When RbLi2InBr6 (R-3) is calculated with r²SCAN+rVV10, the NN In–Br separation is 2.69 angstrom, the NN Li–Br separation is 2.69 angstrom and the NN Rb–Br separation is 3.41 angstrom. When SrAg2CuCl6 (P1) is calculated with r²SCAN+rVV10, the NN Cu–Cl separation is 2.31 angstrom, the NN Ag–Cl separation is 2.57 angstrom and the NN Sr–Cl separation is 2.82 angstrom. We ran r2SCAN meta-GGA on LiMoTcN3 (P2_1/m) and found that its NN Tc–N separation is 2.01 angstrom, its NN Li–N separation is 2.03 angstrom and its NN Mo–N separation is 2.05 angstrom. We ran r2SCAN meta-GGA on Y2Rh3Zn (R-3m) and found that its NN Rh–Zn separation is 2.55 angstrom and its NN Y–Rh separation is 2.91 angstrom. When Rb3HgMn2Cl9 (P-3m1) is calculated with r²SCAN+U+rVV10, the NN Mn–Cl separation is 2.51 angstrom, the NN Hg–Cl separation is 2.63 angstrom and the NN Rb–Cl separation is 3.59 angstrom. We ran r²SCAN+U on Na2ZnMnO4 (P2/m) and found that its NN Mn–O separation is 1.92 angstrom, its NN Zn–O separation is 2.07 angstrom and its NN Na–O separation is 2.27 angstrom. When Mg2Pt4Zn3 (C2/m) is calculated with r2SCAN meta-GGA, the d_NN(Zn–Zn) is 2.51 angstrom, the NN Pt–Zn separation is 2.64 angstrom and the NN Mg–Pt separation is 2.68 angstrom. When K2BiScSe4 (P2/m) is calculated with r²SCAN+rVV10, the NN Sc–Se separation is 2.75 angstrom, the NN Bi–Se separation is 2.92 angstrom and the NN K–Se separation is 3.20 angstrom. When Ca2PbSnCl8 (P2/m) is calculated with r²SCAN+rVV10, the NN Ca–Cl separation is 2.73 angstrom, the NN Sn–Cl separation is 2.83 angstrom and the NN Pb–Cl separation is 2.88 angstrom. When Co7Ge3 (C2/m) is calculated with r2SCAN meta-GGA, the NN Co–Ge separation is 2.39 angstrom and the d_NN(Co–Co) is 2.46 angstrom. When C3H9NO3S (P2_12_12_1) is calculated with r²SCAN+rVV10, the NN H–N separation is 1.03 angstrom, the NN C–H separation is 1.09 angstrom and the NN O–S separation is 1.46 angstrom. We ran r2SCAN meta-GGA on Hf2ZrNiPd3As4 (Pm) and found that its NN Ni–As separation is 2.39 angstrom, its NN Pd–As separation is 2.45 angstrom, its NN Zr–As separation is 2.65 angstrom and its NN Hf–As separation is 2.72 angstrom.